Computed values

Within GLLB-SC, TiSn3S7Te [R3m] is found to have a hole conductivity effective mass (directional harmonic mean) of 0.860 m₀.
SrC2-II [C2/c] (-1% uniaxial strain along [001]) was studied in PBE, where its hole conductivity effective mass (directional harmonic mean) equals 3.038 m₀, its E(ε) − E(0) equals 0.125 meV per atom and its uniaxial normal stress (compression negative) equals -0.170 GPa.
Bi4SSe3I4 [Pm] was studied in PBEsol+D3(BJ) (remark: doubtful), where its hole conductivity effective mass (directional harmonic mean) equals 0.706 m₀.
BaSrHf2O6 [P4/mmm] (+4.5% shear strain between [110] and [001]) was studied in RPBE, where its hole conductivity effective mass (directional harmonic mean) equals 1.270 m₀.
MnGeO3 [R3c] was studied in r²SCAN (remark: not the ground state), where its hole conductivity effective mass (directional harmonic mean) equals 2.699 m₀ and its highest spin magnetic moment among all atomic sites equals 4.531 Bohr magnetons. Experiment gives MnGeO3 (orthorhombic, Pbca) an ordered moment of 4.37 μB (for Mn, 1.1 K, Mn I site).
La2BiAlO6 [I4/m] was studied in BLYP, where its hole conductivity effective mass (directional harmonic mean) equals 3.086 m₀.
Pb7SeTe6 [C2/m] was studied in PBE (remark: doubtful), where its hole conductivity effective mass (directional harmonic mean) equals 0.091 m₀.
NaH6TeO6F [R3] (-0.8% uniaxial strain along [0001]) was studied in PBEsol (remark: doubtful), where its hole conductivity effective mass (directional harmonic mean) equals 5.354 m₀.
Within PBE, BaPb2Ti3O9 [Cmmm] is found to have a hole conductivity effective mass (directional harmonic mean) of 0.653 m₀.
Within PBEsol, Mg2Zn5O7 [Cm] (-2.4% biaxial strain in the (001) plane) is found to have a hole conductivity effective mass (directional harmonic mean) of 0.668 m₀, an E(ε) − E(0) of 9.591 meV per atom and a mean biaxial stress (tension positive) of -5.155 GPa.
Sb2O3 [Pccn] (+3% biaxial strain in the (001) plane) was studied in PBEsol, where its hole conductivity effective mass (directional harmonic mean) equals 1.015 m₀ and its mean biaxial stress (tension positive) equals 2.051 GPa.
Within PBE, ordered Sc0.875In0.125N [P2/m] (+3% biaxial strain in the (001) plane, other dimensions held) is found to have a hole conductivity effective mass (directional harmonic mean) of 0.429 m₀, an E(ε) − E(0) of 29.67 meV per atom and a mean biaxial stress (tension positive) of 12.94 GPa.
Within PBE+rVV10L, WMoSe2Te2 [P-6m2] is found to have a hole conductivity effective mass (directional harmonic mean) of 0.636 m₀.
Within LDA, a sheet of WSe2 is found to have a hole conductivity effective mass (directional harmonic mean) of 0.446 m₀ and a mean 2D Young's modulus of 130.2 N/m.
TlNbO3 [Pbcm] was studied in PBEsol+U (remark: doubtful), where its hole conductivity effective mass (directional harmonic mean) equals 1.457 m₀.
Within PBE, wurtzite MgTe [P63mc] is found to have a hole conductivity effective mass (directional harmonic mean) of 0.455 m₀.
A sheet of BiSb5Se9 (+2.4% uniaxial strain in its plane, at right angles to a shortest lattice vector, other dimensions held) was studied in PBEsol (remark: doubtful), where its hole conductivity effective mass (directional harmonic mean) equals 0.610 m₀.
BaSrHfPbO6 [P4_2/mmc] was studied in PBEsol (remark: doubtful), where its hole conductivity effective mass (directional harmonic mean) equals 1.238 m₀.
MgGeO2 [P4/nmm] was studied in vdW-DF-cx (remark: doubtful), where its hole conductivity effective mass (directional harmonic mean) equals 3.016 m₀.
PbAs2S4 [Pnma] was studied in PBE, where its hole conductivity effective mass (directional harmonic mean) equals 0.861 m₀.
Within mBJ, ordered Sn0.25Ge0.25Si0.5O2 [Immm] (at 6 GPa) is found to have a hole conductivity effective mass (directional harmonic mean) of 1.512 m₀.
Cs2CdPbBr6 [Fm-3m] (+2% biaxial strain in the (001) plane, other dimensions held) was studied in PBE+D3(BJ), where its hole conductivity effective mass (directional harmonic mean) equals 0.564 m₀, its E(ε) − E(0) equals 5.277 meV per atom and its mean biaxial stress (tension positive) equals 1.052 GPa.
Pb3ZrSn2O9 [Pmm2] was studied in PBEsol (remark: doubtful), where its hole conductivity effective mass (directional harmonic mean) equals 0.749 m₀.
Within SCAN, Y2Sc3AlN6 [Cm] is found to have a hole conductivity effective mass (directional harmonic mean) of 0.531 m₀.